Computed values

Compound, Symmetry, Functional, Remark, top zone-centre optical mode [cm⁻¹]
tetragonal Fr2MoOCl5, No. 107, DFT (PBEsol), without LO-TO splitting, 951
tetragonal Fe2Co4CGe2, No. 139, DFT (PBEsol), without LO-TO splitting, 759
trigonal TaNi2P2, No. 164, DFT (PBEsol), without LO-TO splitting, 420
trigonal BaVAsO6, No. 149, SevenNet-0 (machine-learned potential), without LO-TO splitting, 659
cubic ordered LaIn0.5Ga0.5, No. 225, DFT (PBEsol), without LO-TO splitting, 121
tetragonal CaIr2SiGe, No. 107, DFT (PBEsol), without LO-TO splitting, 416
orthorhombic PbFe2HfO6, No. 31, MACE-MPA-0 (machine-learned potential), not the ground state; without LO-TO splitting, 605
InAt3, C2/m, PET-MAD-S 1.6+D3(BJ) (machine-learned potential), without LO-TO splitting, 147